DFT results

formula; symmetry; system; functional; result
ZrNbInC; P-3m1; -; MACE-MPA-0 (machine-learned potential); "second-order elastic constant C44 77.25 GPa; VRH Poisson's ratio 0.273; polycrystalline longitudinal sound velocity 5.780 km/s; polycrystalline transverse sound velocity 3.231 km/s; Debye temperature from elastic constants 414.0 K"
Mn3Fe4Co; P2/m; at 5 GPa; PBEsol; net magnetic moment μ 1.62 Bohr magnetons per atom